DFT results

clean GaAs(001) with the c(4×4)β reconstruction, reaction H2S(g) → SH* + H* (dissociative adsorption) at the two atoms of one dimer (bare As and bare As), the dimer is the middle one of its block, 1.28 nm² cell; r²SCAN+rVV10; ZPE correction to the activation barrier, relative to the adsorbed state -0.05 eV; zero-point vibrational contribution to the energy of the activated complex, relative to the separated reactants -0.02 eV; ZPE contribution to the adsorption energy of the precursor state before reaction 0.04 eV; ZPE contribution to the overall reaction energy, from the separated reactants to the product 0.04 eV
reaction [Cu(C₆H₅N₃)(H₂O)₅]²⁺ ⇌ [Cu(C₆H₄N₃)(H₂O)₄]⁺ + H₂O + H⁺ in aqueous solution, ligand, in any protonation state: benzotriazole; PBE0-D3(BJ)/SMD//B3LYP-D4 with 12 explicit outer waters (remark: the same calculation in ωB97M-V/SMD missed its lab check; the method's mean absolute error on like measurements is 2.2 log units); acidity constant pK_a at 25 °C 0.6
α-quartz SiO2 (space group P3221), C on Si's site next to a vacancy of O, charge +1, spin 1/2, about C1 symmetry, nucleus: Si with 3 O at 1.62 Å, with the most spin; DD-PBE0 on HSE06 geometries (remark: this charge is never the stable one; the isotropic part lacks core polarization); isotropic hyperfine constant a(²⁹Si) -1102 MHz; b(²⁹Si) (A∥ = a + 2b) -57.9 MHz
free-standing ZrO₂ slab (parent phase: antipolar orthorhombic Pbca, orientation: (010), cation layers: 6), indexed on a 10.1 × 5.3 × 5.1 Å cell, at -3% biaxial strain, bare; r²SCAN+rVV10 (remark: this method missed its lab check); relative change in interlayer spacing from the bulk value for cation layers 1 and 2 (layer 1 at the surface, mean of the two faces) 1.8 %; relative change in interlayer spacing from the bulk value for cation layers 2 and 3 (layer 1 at the surface, mean of the two faces) 0.5 %; relative change in interlayer spacing from the bulk value for cation layers 3 and 4 (layer 1 at the surface, mean of the two faces) -0.2 %